Simulation summary

Q: What does HSE give for germanium on the yttrium site paired with a vacancy on the oxygen sublattice (GeY–VO) in C-type Y2O3 (remark: shallow levels aren't counted)?
A: The highest stable charge is 3 e and the lowest stable charge is -3 e.

Task: estimate the HSE result for carbon on the silicon site paired with hydrogen at an interstitial site (C(Si)–H(i)) in alpha-quartz SiO2 (remark: shallow levels aren't counted).
Answer: highest stable charge 1 e and lowest stable charge -1 e